Formula  Symmetry  Theory  Remark  Result
Li2MnCoAs2  P-4m2  revTPSS  doubtful  net spin moment 0.32 Bohr magnetons per atom
Sr3PCl3  Pm-3m  GW (G0W0 from PBE)  -  calculated lowest direct band-gap energy E_dir 2.857 eV